Computed values

* monoclinic La<sub>2</sub>Ir<sub>2</sub>Al<sub>2</sub>Ga [C2/m, No. 12]: PBEsol longitudinal speed of sound in a polycrystal 4.263 km/s, transverse speed of sound in a polycrystal 2.228 km/s, elastic Debye temperature 272.4 K
* Ga2Te5 [I4/m], Cl substituting for Ga, 1 in 8: HSE06 (remark: doubtful: it includes the strain energy of another functional's geometry) substitution energy 2.74 eV
* tetragonal Fe<sub>5</sub>PtPd<sub>4</sub>(101) surface [P4/mmm, No. 123], d<sub>slab</sub> = 10.6 Å: HISS (remark: doubtful: the run may have ended in a false, metastable or unconverged electronic or spin state) net moment 1.84 μB/atom
* TiTaCo4Ni2 [Pmm2]: PBEsol+DMFT largest lasting moment of a d shell in the paramagnet 0.348 μB, largest instantaneous moment of a d shell 1.605 μB, mass enhancement of the quasiparticles 1.539
* tetragonal MnAl(101) surface [I4<sub>1</sub>/amd, No. 141], d<sub>slab</sub> = 13.2 Å: AM05 density of states within about 0.2 eV of the Fermi level 0.740 states/eV per atom, spin polarisation near the Fermi level -21.70 %, largest spin moment on one atom 3.641 μB
* tetragonal Y<sub>2</sub>Ti<sub>2</sub>O<sub>5</sub>S<sub>2</sub>(101) surface [I4/mmm, No. 139], d<sub>slab</sub> = 3.7 Å: HISS electron affinity 3.75 eV
* monoclinic Nb<sub>10</sub>C<sub>7</sub>(010) surface [C2/m, No. 12], d<sub>slab</sub> = 15.5 Å: GAM (remark: doubtful: it includes the strain energy of another functional's geometry) surface energy 2.81 J/m2
* tetragonal MoCo<sub>2</sub>Al(110) surface [P4/mmm, No. 123], d<sub>slab</sub> = 3.8 Å: r2SCAN mean distance to the nearest neighbour 2.439 Å, distance between the film's outermost nuclei 2.237 Å, shortest distance between two atoms 2.434 Å
* monoclinic Sb<sub>3</sub>AsS<sub>6</sub> [P2<sub>1</sub>/m, No. 11], 2D sheet, layer count 1: rVV10 cleavage energy 0.55 J/m2
* Hf<sub>4</sub>ZrSe<sub>8</sub>Te<sub>2</sub>, Zr<sub>Hf</sub><sup>0</sup> (site 2 of 4) in a sheet, 30-atom supercell, elemental reference states: PBEsol defect formation energy -0.06 eV
* Cu [R-3m], (0001) surface, 12.4 Å film: OFR2 density of states within about 0.2 eV of the Fermi level 0.325 states/eV per atom
* tetragonal Li<sub>2</sub>AlBS<sub>4</sub> [I-4, No. 82], Ge<sub>B</sub>, 1 of 8 replaced: r2SCAN lattice constant a 5.502 Å, lattice constant c 9.378 Å, mean distance from the doped site to its 4 nearest neighbours 2.358 Å, change in volume per atom 2.206 %
* monoclinic MgLa<sub>2</sub>Pt<sub>2</sub>Al<sub>3</sub>(010) surface [Cm, No. 8], d<sub>slab</sub> = 6.5 Å: HSE06 (remark: doubtful: it includes the strain energy of another functional's geometry) surface energy 1.36 J/m2
* orthorhombic Mg<sub>2</sub>Ag<sub>5</sub>Cu [Pbam, No. 55], Zn<sub>Mg</sub>, 1 of 8 replaced: optB86b-vdW density of states within about 0.4 eV of the Fermi level 0.288 states/eV per atom
* Sc5Al3Ir4Co2Ni2 [Pm]: HSE06 density of states within about 0.4 eV of the Fermi level 0.247 states/eV per atom, spin polarisation near the Fermi level 45.24 %, largest spin moment on one atom 1.580 μB
* hafnium titanium tin sulfide (HfTiSnS6) [R3], Zr_Hf, 1 in 4: r²SCAN+D3(BJ) calculated widest gap near the Fermi level 0.595 eV, calculated gap between filled and empty levels 0.595 eV
* hexagonal Ta<sub>3</sub>V<sub>3</sub>Si<sub>2</sub>Ge [P-6, No. 174]: LDA net moment 0.12 μB/atom
* hexagonal CaCo<sub>3</sub>B<sub>2</sub> [P6/mmm, No. 191], C<sub>i</sub><sup>0</sup>, 36-atom simulation cell: PBEsol density of states within about 0.4 eV of the Fermi level 0.497 states/eV per atom
* trigonal GeSi<sub>10</sub>C [P3m1, No. 156], Ga<sub>Si</sub> (site 2 of 10), 1 of 40 replaced: r2SCAN lattice constant a 3.748 Å, lattice constant c 18.53 Å, mean distance from the doped site to its 4 nearest neighbours 2.363 Å, change in volume per atom 0.192 %
* tetragonal CaCuPtGe<sub>2</sub>(100) surface [I-4m2, No. 119], d<sub>slab</sub> = 8.4 Å: r²SCAN+SOC density of states within about 0.2 eV of the Fermi level 0.440 states/eV per atom
* orthorhombic Sc<sub>4</sub>Sb<sub>3</sub>Se [Cmmm, No. 65]: r²SCAN+SOC density of states within about 0.4 eV of the Fermi level 0.333 states/eV per atom
* Hf2Cr3Ir [P63/mmc], neutral Ir vacancy, 36-atom cell: MS0 density of states within about 0.4 eV of the Fermi level 0.940 states/eV per atom
* orthorhombic Ba<sub>2</sub>SiS<sub>4</sub> [Ama2, No. 40], V<sub>Ba</sub><sup>0</sup> (6-fold site), 28-atom supercell, elemental reference states: WC (remark: doubtful: it includes the strain energy of another functional's geometry) defect formation energy 7.43 eV
* monoclinic Y<sub>3</sub>Au<sub>4</sub>Ga<sub>2</sub> [C2/m, No. 12]: OFR2 (remark: doubtful: it includes the strain energy of another functional's geometry) energy of formation -0.86 eV/atom